{"compound": "Al substituting for Si at the coincidence interface of Si-terminated CoSi2(111) with Ru(0001)", "system": "one solute atom per 0.86 nm², matched at 7:13 surface cells, rotated by 5.2°, Ru strained by 2% and 2%", "method": "r2SCAN meta-GGA", "remark": "not checked against measurements; an idealized interface, with no sites tried inside the Ru; the conductor would break within itself first", "free-surface segregation energy of a solute on the Ru fracture surface relative to substitution in bulk CoSi2, negative if bound [eV]": 1.14}
{"compound": "Sb substituting for Si at the coincidence interface of Si-terminated CoSi2(111) with Ta-terminated WC-type TaN(0001)", "system": "one solute atom per 0.86 nm², matched at 7:12 surface cells, rotated by 10.9°, TaN strained by -2.2% and -2.2%", "method": "r2SCAN meta-GGA", "remark": "not checked against measurements; an idealized interface, with no sites tried inside the TaN; the conductor would break within itself first", "free-surface segregation energy from a substitutional site in bulk CoSi2 (negative if bound), solute on the CoSi2 fracture surface [eV]": -2.36}